Simulation summary

We ran HSEsol on BaAgAl (P4/nmm) and found that its electronic DOS in a window of about ±0.2 eV centered on the Fermi energy is 0.601 states/eV per atom.